α-cristobalite SiO2(101) with 4.9 Si-H groups per nm², O atom (in C2H5O2; bonded to H and C; donating an H bond to O) of reacted acetic acid (turned into C2H5O2 (with H from the slab, on Si)), θ = 0.61 nm⁻²; PBEsol ΔSCF on r²SCAN+rVV10 geometries (remark: its lab check passed, but had no case like this; other products may be lower); O 1s binding energy (referenced to the vacuum level of the adsorbate-free surface, calibrated to one measured line) 538.36 eV; XPS chemical shift of O 1s from the substrate component 0.65 eV
amorphous HfO2 with 6.7 OH groups/nm², surface O atom (bonded to 2 Hf, and to Hf of the adsorbate; 2.0 Å below the adsorbate-free surface's top heavy atom) beside the adsorbed product of the step O-H* + O-HfCl3* → (O)2HfCl2* + HCl (earlier: HfCl4 binds at O-H and loses Cl as HCl), θ = 0.84 nm⁻²; PBEsol ΔSCF on r²SCAN+rVV10 geometries (remark: its lab check passed, but had no case like this; one small patch, and a learned potential made the glass; the product may have lower forms); O 1s binding energy (referenced to the vacuum level of the adsorbate-free surface, calibrated to one measured line) 534.61 eV; XPS chemical shift of O 1s from the substrate component 0.10 eV